DFT results

* pyrochlore Ge2Lu2O7, temperature: 300: r2SCAN lattice thermal conductivity along c at 300 K by the Boltzmann equation in r2SCAN 4.02 W/(m K)
* BaSe2 (#15), temperature: 300: r2SCAN+rVV10 lattice thermal conductivity along c at 300 K by the Boltzmann equation in r2SCAN 1.89 W/(m K)
* Br3Sc (#167), temperature: 300: r2SCAN+rVV10 lattice thermal conductivity along c at 300 K by the Boltzmann equation in r2SCAN 3.06 W/(m K)
* Hg2GaTe3Br (P21), temperature: 300: r2SCAN+rVV10 lattice thermal conductivity along c at 300 K by the Boltzmann equation in r2SCAN 0.42 W/(m K)
* LiScF4 (I41/a), temperature: 300: r2SCAN lattice thermal conductivity along c at 300 K by the Boltzmann equation in r2SCAN 5.25 W/(m K)
* ordered AgGa0.5Al0.5Te2 (#121), temperature: 300: r2SCAN+rVV10 lattice thermal conductivity along c at 300 K by the Boltzmann equation in r2SCAN 1.19 W/(m K)
* Ba4P2Pt (#122), temperature: 300: r2SCAN+rVV10 lattice thermal conductivity along c at 300 K by the Boltzmann equation in r2SCAN 1.25 W/(m K)
* O3PbTi (#36), temperature: 300: r2SCAN lattice thermal conductivity along c at 300 K by the Boltzmann equation in r2SCAN 6.01 W/(m K); vs expt.: O3PbTi (P4mm): thermal conductivity 2 W/(m K) (single crystal)
* As2BiCs5Si (#62), temperature: 300: r2SCAN lattice thermal conductivity along c at 300 K by the Boltzmann equation in r2SCAN 0.22 W/(m K)
* Be4Te5Zn (#82), temperature: 300: r2SCAN+rVV10 lattice thermal conductivity along c at 300 K by the Boltzmann equation in r2SCAN 22.94 W/(m K)
* AgLuMg4S6 (#70), temperature: 300: r2SCAN lattice thermal conductivity along c at 300 K by the Boltzmann equation in r2SCAN 1.67 W/(m K)
* ordered Cs2Ga0.5Al0.5Bi2 (#11), temperature: 300: r2SCAN lattice thermal conductivity along c at 300 K by the Boltzmann equation in r2SCAN 0.40 W/(m K)
* tetragonal YOF (P4/nmm), temperature: 300: r2SCAN lattice thermal conductivity along c at 300 K by the Boltzmann equation in r2SCAN 3.58 W/(m K)
* pseudobrookite-type O5Sc2Ti, temperature: 300: r2SCAN lattice thermal conductivity along c at 300 K by the Boltzmann equation in r2SCAN 9.54 W/(m K)
* Os3GaAlSi3 (P-1), temperature: 300: r2SCAN lattice thermal conductivity along c at 300 K by the Boltzmann equation in r2SCAN 8.15 W/(m K)
* Pd2TiO6 (C2/m), temperature: 300: r2SCAN lattice thermal conductivity along c at 300 K by the Boltzmann equation in r2SCAN 10.74 W/(m K)
* 2H-CSi, temperature: 300, grain: 20: r2SCAN+rVV10 lattice thermal conductivity along c at 300 K by the Boltzmann equation in r2SCAN 439.67 W/(m K); vs expt.: CSi (4H, P63mc): thermal conductivity 345 W/(m K) (single crystal, along c, 300 K, semi-insulating)
* CaPb4Te5 (I4/m), temperature: 300: r2SCAN+rVV10 lattice thermal conductivity along c at 300 K by the Boltzmann equation in r2SCAN 1.69 W/(m K)
* Au3TaTe4 (#215), temperature: 300: r2SCAN+rVV10 lattice thermal conductivity along c at 300 K by the Boltzmann equation in r2SCAN 1.83 W/(m K)
* Ca3Li2O4 (#166), temperature: 300, grain: 20: r2SCAN lattice thermal conductivity along c at 300 K by the Boltzmann equation in r2SCAN 9.45 W/(m K)
* GeO4Pd (#10), temperature: 300: r2SCAN lattice thermal conductivity along c at 300 K by the Boltzmann equation in r2SCAN 29.94 W/(m K), ratio of the lattice thermal conductivity to the linear expansion at 300 K in r2SCAN 5.41 MW/m
* BiNaSeTe (#160), temperature: 300: r2SCAN+rVV10 lattice thermal conductivity along c at 300 K by the Boltzmann equation in r2SCAN 0.82 W/(m K)
* BO4Ta (#141), temperature: 300, grain: 20: r2SCAN lattice thermal conductivity along c at 300 K by the Boltzmann equation in r2SCAN 52.03 W/(m K)
* AlIrO6Te (#102), temperature: 300: r2SCAN lattice thermal conductivity along c at 300 K by the Boltzmann equation in r2SCAN 33.82 W/(m K)